crystal & case & functional & remark & Bader charge on the attacked Ta atom [e] & AIM charge on the departing nitrogen atom [e] & atoms-in-molecules (AIM) net charge of the molecule's attacking hydrogen [e] & net Bader charge on the transferring H [e] \\
\hline
amorphous Ta$_{3}$N$_{5}$ network & reaction Ta-N + H2 → Ta-H + H-N of one molecule with one Ta-N bond, at the saddle point for a chosen 2.01 Å Ta–N bond whose attacked Ta is bonded to 6 N and whose leaving N is bonded to 4 Ta at 87°, 94° and 152° to it & r2SCAN+rVV10 & a learned potential made the glass; the attacked bond doesn't fully break & 2.49 & -1.45 & -0.36 & 0.22 \\